Simulation summary

4H-carborundum, Ni-for-C substitution, 4H polytype, C k site, charge state +2, off-site Ni resembling an interstitial-vacancy pair, free-carrier scattering neglected, defect concentration 1×10²⁰ cm⁻³, directionally averaged
functional: PBEsol (partly with r2SCAN force constants) + T-matrix and Boltzmann transport
remark: the same calculation in r2SCAN missed its lab check on dopants that give free carriers; the defect's scattering is probably a little low; from a small supercell, whose images affect the defect strongly
lattice thermal conductivity at 300 K with defect scattering from force-constant changes only: 151 W m-1 K-1